When the thallium mercury iodide Tl2HgI4 (No. 4) is calculated with a learned potential, at 300 K with vibrations, on a structure that the potential relaxed and DFT didn't, the vibrationally corrected equilibrium volume at 300 K (machine learning interatomic potential) is 40.23 Å3/atom.